A surface Ga atom (bonded to 4 O, and to O of the adsorbate; 2.4 Å below the adsorbate-free surface's top heavy atom) beside reacted hexafluoroacetylacetone (enol) (split into C5HF6O2 (on Ga) and H (on O)) on am-InGaZnO₄ with a surface OH concentration of 6.9 per nm² (coverage 0.86 × 10¹⁴ cm⁻²) was studied in r2SCAN+rVV10 (remark: one small patch, and a learned potential made the glass; the surface is metastable, as it has a lower form; other products may be lower), where its shortest Ga–O bond equals 1.87 Å, its maximum Ga–O bond length equals 1.92 Å and its d(Ga–O_ads) equals 2.26 Å.